otherwise clean GaN(10-10) containing one Sc in the nearest equivalent top site not bonded to the site, reaction H* + H* → H2(g) (recombinative desorption) at two bonded surface atoms (Ga-H and N-H), surface cell area 1.32 nm² by transition-state theory on ωB97M-V//r2SCAN+rVV10 (remark: r2SCAN+rVV10 missed its lab check on barriers) => log10 of the rate constant of crossing the barrier in s⁻¹ (700 °C) 0.4, log10 of the rate constant of crossing the barrier in s⁻¹ (900 °C) 2.7, log10 of the rate constant of crossing the barrier in s⁻¹ (1100 °C) 4.3
molybdenum disulfide (MoS2), Mo primary knock-on atom (PKA), 2H phase, S coordination 6, 150 atoms, 0 K, r2SCAN+rVV10 a and c, Miller-Bravais recoil direction [-0.32 1 -0.68 -0.47], 16° from the nearest bond, impact parameter 0.7 Å relative to the S atom 2.3 Å ahead, one trajectory, recoil energy 22.6 eV by r2SCAN molecular dynamics => potential energy over the perfect crystal's (at 6.38 fs) 2.47 eV, potential energy over the perfect crystal's (at 10 fs) 5.66 eV, potential energy over the perfect crystal's (at 14.11 fs) 8.32 eV, potential energy over the perfect crystal's (at 20.18 fs) 7.46 eV, potential energy over the perfect crystal's (at 30.93 fs) 9.11 eV, potential energy over the perfect crystal's (at 45.97 fs) 12.32 eV
bare GaN(10-10), Zr atom (bonded to 4 Cl, and to 2 N of the surface) of intact adsorbed ZrCl4, coverage 1.01 per nm² by r2SCAN ΔSCF on r2SCAN+rVV10 geometries (remark: its lab check passed, but had no case like this; its calibration, in a metal, may not carry over; less sure, as electrons probably drifted into a level that the hole pulls down; less sure for a transition metal in a compound) => core-level Zr 3d5/2 binding energy (from the vacuum level of the adsorbate-free surface, calibrated to one measured line) 187.17 eV
Ga interstitial in a-Cu50Ta50, relaxation started from the biggest holes in the network, averaged over sites by PBEsol on r2SCAN geometries (remark: not checked against measurements; a learned potential made the glass) => solution energy (against bulk Ga) -0.13 eV, solution energy at the easiest hop's saddle (against bulk Ga) 0.74 eV